DFT results

At the HSE06 level, an aluminum atom occupying a germanium lattice site (Al_Ge) in Ta2V2GeSi (P4mm, #99) (substitution level 1/4) (remark: doubtful: it includes the strain energy of another functional's geometry) shows a substitution energy E_sub of 0.74 eV. According to r2SCAN, a neutral vacant silicon site (Va_Si) (site 3 of 3) in SiC (silicon carbide) (Imm2, #44) (supercell size: 30 atoms) has a DOS within ~0.4 eV of EF of 0.141 states/eV per atom. According to HSE06, BaBi3 (Pm-3m, #221) has a DOS within ~0.2 eV of EF of 0.531 states/eV per atom. At the r2SCAN+rVV10 level, a tellurium atom occupying a copper lattice site (Te_Cu) in CuSiO3 (copper metasilicate) (Pmma, #51) (substitution level 1/8) (remark: not the ground state) shows a M_tot per cell of 5 μ_B and a largest local magnetic moment (spin contribution) of 0.612 μ_B. At the PBEsol level, the (10-10) surface of RuB (P63/mmc) (7.4 Å film) shows a surface energy γ of 2.47 J/m². At the N12-SX level, the (0001) surface of Sr3CoC3N3 (P63/m) (5.3 Å film) shows an IP of 2.25 eV. According to LDA (VWN), the (101) surface of Ag4Al3 (I4/mmm) (8.5 Å film) has a DOS within ~0.2 eV of EF of 0.346 states/eV per atom. According to HISS, the (11-20) surface of ScCuOS (R-3m) (7.2 Å film) has an IP of 5.95 eV. According to r2SCAN, CsRb2Cr3Se6 (Cm, #8) has a transverse acoustic velocity vT in polycrystalline form of 2.381 km/s and a Debye temperature (elastic) of 267.5 K. According to r2SCAN+rVV10, In5GaN4As2 (P1, #1) has a DOS within ~0.4 eV of EF of 0.064 states/eV per atom. According to HSEsol+SOC, the (11-20) surface of BaCaAu2As2 (P-3m1) (6.7 Å film) has a calculated band-gap energy of 0.16 eV. According to PBEsol, a film with its surfaces parallel to the (100) planes of Au6AgIn2 (about 9 Å thick, with copper in place of the outermost indium) has a DOS within ~0.2 eV of EF of 0.297 states/eV per atom. According to r2SCAN, CaCuGa2Sn (C2, #5) has an a-axis lattice constant of 6.053 angstrom, a lattice constant b of 11.25 angstrom, a unit cell dimension c of 4.270 angstrom, a volumetric mass density of 5.870 g/cm³, a mean nearest-neighbour distance of 2.687 angstrom and an average nearest-neighbor distance around Sn (CN = 5) of 2.685 angstrom. According to EAM (force field), the (0 0 1) facet of FeCo2Al8 (Immm, #71) (t_film = 10.6 Å) (remark: not the ground state) has a surface energy γ of 1.32 J/m². According to r2SCAN+rVV10, a neutral Zn vacancy in Hg2Zn2OF6 (Fd-3m) (44-atom cell) (remark: doubtful: the moment doesn't fit the electron count, so bands are partly filled on this k-mesh) has a M_tot per cell of 1.896 μ_B and a largest local magnetic moment (spin contribution) of 0.348 μ_B. According to r2SCAN, the (0 1 0) facet of Cd5HgO6 (C2/m, #12) (t_film = 5.0 Å) has a mean nearest-neighbour distance of 2.289 angstrom, a distance between the top and bottom atomic planes of the slab of 3.173 angstrom and a minimum nearest-neighbour distance of 2.277 angstrom. According to PBEsol, the (0001) facet of ZrCu3 (P63/mmc, #194) (t_film = 6.3 Å) has a DOS within ~0.2 eV of EF of 0.962 states/eV per atom. According to PET-OMat-S (machine-learned potential), a neutral Rh-on-Ti antisite (site 2 of 2) in Ti2Mn2Rh2GaAl (P-4m2) (32-atom cell, from the pure elements) has a defect formation energy of 1.38 eV. At the r2SCAN level, HfNi2B2 (I4/mmm, #139) shows an average volume per atom of 10.1 Å³ per atom. At the PBEsol level, the (101) surface of WFe5Al4 (P4/mmm) (8.5 Å film) shows a work function Φ of 4.24 eV. According to PBEsol, TaNb2WCo8 (P3m1, #156) has a DOS within ~0.4 eV of EF of 1.481 states/eV per atom. At the PET-OMat-S (machine-learned potential) level, PtTa2Te6 (C2/m, #12) (remark: doubtful: it includes the strain energy of another functional's geometry) shows a ΔHf of -0.32 eV per atom. According to WC, a chlorine atom occupying an oxygen lattice site (Cl_O) in La3GaO (Pm-3m, #221) (substitution level 1/8) has a DOS within ~0.4 eV of EF of 0.727 states/eV per atom. At the r2SCAN+D4 level, a neutral hydrogen interstitial defect (H_i) in Mg3Cd2ZnS6 (P3m1, #156) (supercell size: 48 atoms) (remark: doubtful: the moment doesn't fit the electron count, so bands are partly filled on this k-mesh) shows a M_tot per cell of 0.778 μ_B and a largest local magnetic moment (spin contribution) of 0.065 μ_B. According to PET-OMat-S (machine-learned potential), K6AsBi (P-6m2, #187) has a C44 of 4.34 GPa, a νH of 0.291, a vL (polycrystal) of 2.667 km/s, a transverse acoustic velocity vT in polycrystalline form of 1.447 km/s and a Debye temperature (elastic) of 137.3 K. At the r2SCAN level, the (1 0 0) facet of Mn3Co4Ga (I4/mmm, #139) (t_film = 7.9 Å) shows a magnetic moment per atom of 1.96 μB/atom. At the HSE06 level, the (1 1 0) facet of half-Heusler NaCdAs (t_film = 18.4 Å) shows a calculated minimum direct band gap of 0.564 eV. At the r2SCAN level, a niobium atom occupying a silicon lattice site (Nb_Si) in ε-FeSi-type nickel monosilicide (substitution level 1/16) shows an a-axis lattice constant of 4.502 angstrom, an avg. dopant–NN distance (7 neighbors) of 2.650 angstrom and a volume change per atom of 2.419 %. According to r2SCAN+rVV10, the (11-20) facet of ScIn3GaN5 (R3m, #160) (t_film = 5.2 Å) has an IP of 4.87 eV. According to SCAN+rVV10, Pb4Hf2Ti2SeO11 (P1) (close pair) (remark: doubtful: it includes the strain energy of another functional's geometry) has a pair interaction energy E_int (negative values indicate attraction) of -1.411 eV. At the HSE06 level, Sc2Rh3Ga (P-3m1, #164) shows a calculated band-gap energy of 0.00 eV. At the HSE06 level, PdPt5Cu4 (P2/m) shows a ΔE_mix vs. R-3m Pt3Cu2 and R-3m Pd3Cu2 of -17.62 meV atom⁻¹.